Simulation summary

With GGA-PBEsol, we obtain for SnNi5 [P-62m, hexagonal] a density of states within about 0.2 eV of the Fermi level of 1.399 states/eV per atom, a spin polarisation near the Fermi level of -14.36 %, a shear modulus (Hill average) of 70.82 GPa, a Young's modulus (Hill average) of 190.2 GPa, an elastic constant C11 of 298.6 GPa and an elastic constant C12 of 167.3 GPa.
Calculations on AuAl [P21/m, monoclinic] (uniaxially strained by +1.5% along [001], zero transverse strain) with r2SCAN+rVV10 yield a density of states within about 0.2 eV of the Fermi level of 0.225 states/eV per atom.
With GGA-PBEsol, we obtain for Ca3Ga4Si2 [C2/m, monoclinic] a density of states within about 0.2 eV of the Fermi level of 0.300 states/eV per atom.
With TM, we obtain for Ta3TiC4 [Pm-3m] a density of states within about 0.2 eV of the Fermi level of 0.294 states/eV per atom.
Calculations on B2 iron monosilicide (under biaxial strain of +1.5% in the (111) plane) with HSE06 hybrid DFT (remark: doubtful: the k-mesh, or the interpolation on it, may be too coarse) yield a density of states within about 0.2 eV of the Fermi level of 0.049 states/eV per atom.
With r2SCAN meta-GGA, we obtain for GdCoPbSi2 [Aem2, orthorhombic] a density of states within about 0.2 eV of the Fermi level of 0.393 states/eV per atom, a spin polarisation near the Fermi level of -0.13 % and a largest spin moment on one atom of 6.795 μB.
Calculations on Pt2Pb3 [P-3m1, trigonal] (at the lattice parameters of Pt2In3) with AM05 yield a density of states within about 0.2 eV of the Fermi level of 0.409 states/eV per atom.
With AM05, we obtain for MnFe3Ga4 [P4/mmm, tetragonal] a density of states within about 0.2 eV of the Fermi level of 0.978 states/eV per atom, a spin polarisation near the Fermi level of -64.87 % and a largest spin moment on one atom of 2.214 μB.
Calculations on Ba3SiI2 [Immm] with GGA-PBEsol yield a density of states within about 0.2 eV of the Fermi level of 0.361 states/eV per atom.
With r2SCAN meta-GGA, we obtain for Ti5Cr [Cmmm, orthorhombic] (strained +1.5% in shear between [001] and [010]) a density of states within about 0.2 eV of the Fermi level of 1.119 states/eV per atom, an energy relative to the unstrained cell of 0.542 meV/atom and a shear stress of 0.704 GPa.
With DFT-LDA, we obtain for MoIrNi [P21/m, monoclinic] (under biaxial strain of -1.5% in the (001) plane) a density of states within about 0.2 eV of the Fermi level of 0.742 states/eV per atom.
With rev-vdW-DF2, we obtain for MgHf4N5 [Immm, orthorhombic] (at the lattice parameters of MgTi4N5) a density of states within about 0.2 eV of the Fermi level of 0.179 states/eV per atom.
With r2SCAN+rVV10, we obtain for TaMoAsP [Imm2, orthorhombic] (+0.75% uniaxial strain parallel to [100]) a density of states within about 0.2 eV of the Fermi level of 0.356 states/eV per atom and a mean Fermi velocity of 5.073 10⁵ m/s.
With r2SCAN+rVV10, we obtain for CrIr2 [C2/m, monoclinic] a density of states within about 0.2 eV of the Fermi level of 0.892 states/eV per atom.
With MS0, we obtain for T′-lanthanum cuprate [I4/mmm, tetragonal] a density of states within about 0.2 eV of the Fermi level of 0.103 states/eV per atom.
Calculations on Mn3N [P6322, hexagonal] (under biaxial strain of +0.8% in the (10-10) plane) with GGA-PBEsol yield a density of states within about 0.2 eV of the Fermi level of 1.265 states/eV per atom, a spin polarisation near the Fermi level of 19.14 %, a largest spin moment on one atom of 1.097 μB, an energy relative to the unstrained cell of 1.327 meV/atom and a mean in-plane stress, positive in tension of 2.890 GPa.